Crystal, Space group, System, Theory, Result
S2 Se2 Sn1 Zn3, #35, -, PBEsol, static dielectric constant ε0 15.5
intermetallic Pd8Ag, #139, +2.4% biaxial strain in the (001) plane, r2SCAN, perpendicular strain ε⊥ along the (001) normal -3.685 %